Q: What does r2SCAN ΔSCF on r2SCAN+rVV10 geometries give for a C atom (in C6H18HfN3; bonded to 3 H and N; one of 6 alike) of the adsorbed product of the step S-H* + Hf(NMe2)4 → S-Hf(NMe2)3* + HNMe2 on zinc-blende ZnS(110), with one H2S for each top Zn, a third of them split into SH and H (coverage 0.82 per nm²) (remark: not checked against measurements; the surface is metastable, as it has a lower form; the product may have lower forms)?
A: The C 1s binding-energy shift relative to gas-phase Hf(NMe2)4 (C bonded to 3 H and N), averaged over 8 atoms of this kind is -0.69 eV, the initial-state C 1s chemical shift relative to C bonded to 3 H and N in gaseous Hf(NMe2)4, averaged over 8 such sites is 0.19 eV and the screening contribution to the C 1s CLS relative to gas-phase TDMAHf (C bonded to 3 H and N, averaged over 8 such atoms) is -0.88 eV.

Task: estimate the HSE06 on r2SCAN geometries result for a Ga atom (bonded to 4 O; to 5 O without the defect; 2.44 Å from the defect) at interstitial H (charge +1; as a hydroxyl; nearest metals Ga at 2.4 Å, Ga at 2.6 Å, Zn at 2.6 Å, Ga at 2.6 Å and Zn at 3.2 Å) in amorphous GaZnO_x (Ga/Zn = 2/1) (remark: such values missed their lab check; a learned potential made the glass).
Answer: ⁷¹Ga quadrupole coupling C_Q (eQV_zz/h) -8.8 MHz

Q: What does r2SCAN+rVV10 give for the etch step (*N)Si(OH)3 + H2O(g) → *NH + Si(OH)4(g) (H2O breaking the last Si-N back bond, with a neighbouring group of the surface as the proton's relay; once the site has reacted with 2 H2O) on Si3N4 (amorphous, surface NH2: 4.3 nm⁻², surface NH: 4.3 nm⁻²) (at the Si that starts bonded to O at 1.62, O at 1.64, O at 1.64 and N at 1.75 Å, whose 1.75 Å bond breaks, 1.16 nm² cell) (remark: its edge-sharing tetrahedra may be unusually reactive; one patch of a glass that a learned potential made; one site of one small amorphous model; the surface is metastable, as it has a lower form)?
A: The E_HOMO of the reacted slab (E_vac = 0, any gas product removed) is -4.65 eV, the slab LUMO energy vs. vacuum after reaction, with any gas-phase product removed is -0.78 eV and the outward dipole difference per cell, μ_final − μ_initial, between the surfaces after and before the step, with any gaseous product desorbed is 0.43 e Å.

Q: What does DFT-PBEsol give for the band of the Hf-O stretch of OH bonded to two Hf (the higher in wavenumber of 2 such; 2 modes per cell) at the reacting site after the step O-HfCl3* + H2O → O-HfCl2(OH)* + HCl (earlier: HfCl4 binds at O-H and loses Cl as HCl) on amorphous HfO2 with 6.7 OH per nm² (1.2 nm² cell) (remark: not checked against measurements; one small patch, and a learned potential made the glass; the product may have lower forms; less sure, as it couples to atoms that were held)?
A: The out-of-plane IR intensity per cell is 17 km/mol.

Task: estimate the G0W0@ωB97X-D3(BJ)//ωB97X-D3(BJ) result for gaseous Ge(dmamp) (name: (1-dimethylamino-2-methyl-2-propoxo)germanium) (remark: not checked against measurements).
Answer: ionization energy of occupied level 19, counted from the highest, degenerate levels grouped 17.4 eV, ionization energy of occupied level 20, counted from the highest, degenerate levels grouped 18.3 eV, ionization energy of occupied level 21, counted from the highest, degenerate levels grouped 20.6 eV, ionization energy of occupied level 22, counted from the highest, degenerate levels grouped 22.3 eV, ionization energy of occupied level 23, counted from the highest, degenerate levels grouped 23.1 eV and ionization energy of occupied level 24, counted from the highest, degenerate levels grouped 23.7 eV

Task: estimate the r2SCAN+rVV10 result for the band of the symmetric Ru-N stretch of NH2 bonded to two Ru (2 modes per cell) at the reacting site after the step N2H4 → NH2* + NH2* (N2H4 dissociates at its N-N bond) on clean (0001) surface of ruthenium (1.0 nm² cell) (remark: not checked against measurements; the product may have lower forms).
Answer: out-of-plane IR intensity per cell 1.2 km/mol

Q: What does DFT-PBEsol give for the band of the torsion of OH bonded to Si (one mode per cell) at the reacting site after the step Hf-O-H* + SiMe3(NMe2) → Hf-O-SiMe3* + HNMe2 (earlier: HfCl4 binds at O-H and loses Cl as HCl, then H2O replaces the grafted group's Cl with OH, releasing HCl (three times)) on hydroxylated (101) face of α-cristobalite SiO2 with 4.9 OH nm⁻² present as single silanols (1.6 nm² cell) (remark: such values missed their lab check in r2SCAN+rVV10; another conformer than in r2SCAN+rVV10; the product may have lower forms)?
A: The harmonic wavenumber is 865 cm-1.

Task: estimate the HSE06 ΔSCF result for a Hf atom (bonded to 6 O at 1.97 to 2.34 Å and 1 H at 2.03 Å; bonded to the added H; 1.2 Å into the amorphous HfO2 from the SiO2/HfO2 interface nearest the channel's lower face) at interstitial H (charge -1; 0.6 Å into the amorphous SiO2 from the SiO2/HfO2 interface nearest the channel's lower face) in a stack of HfO2 on Si(110) with an interfacial SiO2 layer (remark: atoms' shifts narrowly missed their lab check; one small model of the interface; without the defect, a final state kept from drawing electrons into an empty level; a final state kept from drawing electrons into an empty level; the frozen core made Hf's shifts 21% too large in test molecules).
Answer: Hf 4f core-level shift (CLS) referenced to the same atom in the defect-free cell -0.67 eV

Task: estimate the LAK with a full core hole on r2SCAN geometries result for an O atom (neighbours Ga at 1.80 Å (which has 4 O), Ga at 1.91 Å (5 O), In at 2.18 Å (5 O); 1.93 Å from the defect) at an O vacancy (charge +2; the missing O was bonded to 1 In, 2 Ga and 1 Zn; nearest metals Ga at 2.1 Å, In at 2.2 Å, Ga at 2.3 Å, Zn at 2.4 Å and Ga at 3.6 Å) in amorphous InGaZnO4 (cooled at 270 K/ps) (1 eV broadening, energy scale calibrated to ZnO's measured peak) (remark: such values missed their lab check; a learned potential made the glass).
Answer: O K-edge absorption onset at a cross section of 0.25 Mb 532.42 eV, E_centroid (O K-edge XAS, 528–548 eV) 538.27 eV and O K-edge absorption peak energy (single peak) 534.3 eV

Q: What does rev-vdW-DF2//r2SCAN+rVV10 give for the etch step (*Ge)2(*GeF)GeF + H2O(g) → (*Ge)2(*GeF)Ge(OH) + HF(g) (H2O replacing F) on Ge(100)-(2×1), with one F on each dimer atom (1.28 nm² cell) (remark: not checked against measurements)?
A: The initial-state adsorption energy Ead (negative for binding) is -0.63 eV, the E(separated products) − E(separated reactants) is 0.13 eV, the E(adsorbed products) − E(separated reactants) is -0.44 eV and the desorption energy E_des of the volatile product is 0.57 eV.

Task: estimate the DFT (r2SCAN) result for the (Zr_Y + O_i) complex in C-type O3Y2 (charge +1, C1 symmetry, local vibrational mode: the only one, mainly a stretch of O-O) (remark: its lab check passed, but had no case like this).
Answer: isotopic shift in harmonic frequency when the defect's ¹⁶O is replaced by ¹⁸O -23.9 cm-1 and harmonic ¹⁶O → ¹⁸O isotope shift for an O atom 1.48 Å from the defect O atom -27.0 cm-1

Task: estimate the TASK on r2SCAN geometries result for Se-doped 4H-SiC (P6₃mc, 1.56% of C sites substituted, 7.6×10²⁰ cm⁻³) (periodic array of neutral dopants, site beside 4 Si (hexagonal), at the undoped r2SCAN lattice, site symmetry m, no spin-orbit coupling) (remark: not checked against measurements; another form is close in energy, and other methods may prefer it).
Answer: energy shift on doping of the lowest component of the split conduction band minimum -1.082 eV, spectral weight of the lowest sublevel of the split CBM 13 %, doping-induced shift of the second-lowest level of the split conduction band edge -0.063 eV, spectral weight of the second-lowest level of the split conduction band edge 16 %, 3rd-lowest CBM sublevel shift (doped minus undoped) -0.012 eV and spectral weight of level 3 (third-lowest in energy) of the split conduction band edge 63 %

Q: What does HSE06 + transition-state theory with r2SCAN prefactors give for interstitial H in a non-crystalline In-Sn-Zn mixed oxide (In:Sn:Zn = 4:1:1 by moles of metal) (150-atom sample no. 3) (remark: a learned potential made the glass; the activation energy is too high, to judge by measurements on In-Ga-Zn oxides)?
A: The Arrhenius Ea of defect diffusivity D, charge +1, 100–400 °C is 1.24 eV and the log10 of the Arrhenius prefactor of the diffusivity in cm²/s for charge +1 between 100 and 400 °C is -0.8.

Q: What does LAK on r2SCAN geometries give for an In atom (with a share of the trapped electrons; neighbours O at 2.06, 2.14 and 2.15 Å; nearest metal In at 2.84 Å; 1.44 Å from the defect) at an O vacancy (charge 0; the missing O was bonded to 3 In; nearest metals In at 1.4 Å, In at 2.1 Å, In at 2.2 Å, Ga at 3.1 Å and Zn at 3.3 Å) in In-Ga-Zn oxide (amorphous, 2:3:1 metal atomic ratio) (remark: such values missed their lab check, which had only other elements; a learned potential made the glass)?
A: The quadrupole coupling constant C_Q of ¹¹⁵In is -209 MHz and the quadrupolar asymmetry parameter ηQ is 0.07.

Task: estimate the LAK on r2SCAN geometries result for an O atom (neighbours Zn at 1.90 Å (which has 3 O), Zn at 2.02 Å (4 O), Zn at 2.09 Å (4 O), In at 2.24 Å (5 O); 2.25 Å from the defect) at an O vacancy holding one H (charge +1; as H on metal; the missing O was bonded to 4 Zn; nearest metals Zn at 1.9 Å, Zn at 2.0 Å, Zn at 2.1 Å, Zn at 2.1 Å and Zn at 3.5 Å) in amorphous InZnO_x (In/Zn = 1/5) (remark: such values missed their lab check; a learned potential made the glass; the sign means little, as η is near 1).
Answer: ¹⁷O quadrupole coupling constant (C_Q) 2.12 MHz and quadrupolar asymmetry parameter ηQ 0.92

Q: What does DFT (r2SCAN) give for interstitial C at the C core of the 90° Shockley partial in CSi in F-43m (Burgers vector 1/6⟨112⟩, line along ⟨110⟩, glide plane (111), core structure: glide set, with the double-period reconstruction, one defect per 12.3 Å of line) (remark: this method missed its lab check in Si)?
A: The binding energy to the dislocation (positive = attractive) for a mid-gap Fermi level, charge state 0 at the core and +1 in the bulk is 5.14 eV, the segregation energy to the dislocation for charge state +1, sign chosen so that positive means attraction is 4.79 eV and the segregation energy to the dislocation for charge state 0, sign chosen so that positive means attraction is 5.59 eV.

Task: estimate the PBEsol (partly with r2SCAN force constants) + T-matrix result for the point defect Fe_B in zinc-blende BN (charge +1) (remark: not checked against measurements; the defect's scattering is probably a little low; a charged defect's resonance can depend on the cell's size; from a small supercell, whose images affect the defect strongly).
Answer: frequency of the lowest phonon-scattering resonance, sharp or broad, determined from scattering phase shifts 7.6 THz

Task: estimate the DFT (LDA) result for cation–anion codoped Pca2₁ Hf0.5Zr0.5O2 (Sc on 3.12% of cation sites, H on 1.56% of anion sites) (stress-free, one quasi-random Zr16Hf15ScO63H cell, uniform polarization reversal with the polar and spacer layers swapping roles) (remark: the same calculation in r2SCAN+rVV10 missed its lab check; another path to the same state is lower; real films switch at far lower fields).
Answer: intrinsic Ec from the steepest slope of the path (forward) 22.3 MV/cm and intrinsic Ec from the steepest slope of the path (backward) 20.9 MV/cm

Q: What does r2SCAN+rVV10//rev-vdW-DF2 give for the reaction HfH(NH2)CpCl* → HfHCpCl* + NH2* on Hf/N-terminated HfN(100) (remark: the same calculation in rev-vdW-DF2 missed its lab check)?
A: The forward activation barrier from the adsorbed reactant is 0.91 eV.

Task: estimate the ωB97M-V/SMD//B3LYP-D4 result for the first transition state in the aqueous cleavage of the Si-O bond of Si(OH)3-OH by water (helped by H2PO4⁻) (3 further explicit waters, etchant at 1 mol/L, associative path; at this point: Si-O forms and H transfer).
Answer: WBI of the Si–O bond to the leaving group 0.71, intrinsic atomic orbital (IAO) charge on the Si center 1.87 e, IAO atomic charge on the departing O atom -0.92 e and Si-O Wiberg bond order (forming bond) 0.46

Q: What does HSE06 on r2SCAN geometries give for an O atom (bonded to 3 Ga; 2.93 Å from the defect) at interstitial H (charge -1; as H on metal; nearest metals In at 1.7 Å, Ga at 2.3 Å, Ga at 2.7 Å, Ga at 2.9 Å and Ga at 3.0 Å) in amorphous In-Ga oxide (In:Ga = 1:5) (remark: such values missed their lab check; a learned potential made the glass; usually not the lowest form at this charge; includes a lasting rearrangement of the glass)?
A: The ¹⁷O quadrupole coupling constant (C_Q) is 6.11 MHz.

Task: estimate the r2SCAN molecular dynamics result for the recoil ejection of AlO from the surface of clean Al(110) + 2.2 O/nm² (kick along the outward normal to the group AlO as a whole with ligands that it shared with its neighbours, which has 6 Al-Al, 1 Al-O and 2 O-Al bonds to the surface and whose Al lies 1.29 Å below the highest atom, 0.90 nm² cell at 0 K, one trajectory after a recoil of 8.59 eV, the departing fragment being the kicked atoms with any ligands that hung on them, less any that have broken away).
Answer: restoring (binding) force on the ejecting fragment at 108.7 fs -3.02 eV/Å, restoring (binding) force on the ejecting fragment at 147.5 fs 0.29 eV/Å, restoring (binding) force on the ejecting fragment at 150.5 fs 0.27 eV/Å, restoring (binding) force on the ejecting fragment at 153.5 fs 0.22 eV/Å and restoring (binding) force on the ejecting fragment at 156.5 fs 0.20 eV/Å

Task: estimate the HSE06 ΔSCF on r2SCAN+rVV10 geometries result for an N atom (bonded to 2 C, and to Ti of the surface) of intact adsorbed pyridine on clean anatase TiO2(101) (coverage 0.86 per nm²) (remark: not checked against measurements).
Answer: N 1s chemical shift relative to N bonded to 2 C in gas-phase C5H5N 0.63 eV

Q: What does G0W0@ωB97X-D3(BJ)//ωB97X-D3(BJ) give for gaseous SnCpCl3 (name: trichloro(cyclopentadienyl)tin)?
A: The ionization energy of occupied level 1, counted from the highest, degenerate levels grouped is 9.2 eV.